DFT results

Task: estimate the PBEsol result for HfTiCr2N4 [P2/m].
Answer: ΔH$_f$ -1.27 eV per atom

Task: estimate the PBE result for Ca1 O6 Sr1 Ti2 [P4/mmm] (remark: doubtful: it includes the strain energy of another functional's geometry).
Answer: ΔH$_f$ -3.12 eV per atom

Task: estimate the PBE+U result for Co1 Mg1 Nb1 O4 [P4$_1$22].
Answer: ΔH$_f$ -2.48 eV per atom

Q: What does PBE give for Al1 Ga4 In2 P7 [Imm2] (remark: doubtful: it includes the strain energy of another functional's geometry)?
A: The ΔH$_f$ is -0.37 eV per atom.